indium monophosphide, defect pair of nitrogen on the phosphorus site and a vacancy on the indium sublattice, charge -2, spin 1/2, about Cs symmetry, nucleus: In with 4 P at 2.53 to 2.60 Å, 6.37 Å from the atom with the most spin, mean of 2 alike by DFT-HSE06 -> site spin magnetisation (Voronoi-cell integration) 0.007 electrons, s contribution to the site's PAW-sphere spin magnetisation 0.002 electrons, p contribution to the site's PAW-sphere spin magnetisation 0.005 electrons, d contribution to the site's PAW-sphere spin magnetisation 0.001 electrons
monoclinic hafnium dioxide, defect pair of fluorine on the oxygen site and lanthanum on the hafnium site, charge -2, on the O site with 3 Hf at 2.04 to 2.14 Å by DFT-r2SCAN (remark: such values missed their lab check) -> initial-state O 1s BE shift vs. pristine bulk (one atom at 3.1 Å from the defect center, lower-valued of 2 distinct environments there) -0.73 eV, O 1s BE shift vs. defect-free bulk in the initial-state approximation (single atom 3.1 Å from the defect centre, higher-valued of 2 environments at this distance) -0.24 eV, initial-state ΔBE(O 1s) vs. defect-free crystal (single atom at r = 3.6 Å from defect center) -0.62 eV, initial-state O 1s BE shift vs. pristine bulk (one atom at 3.8 Å from the defect center, lower-valued of 2 distinct environments there) -0.54 eV, O 1s BE shift vs. defect-free bulk in the initial-state approximation (single atom 3.8 Å from the defect centre, higher-valued of 2 environments at this distance) -0.27 eV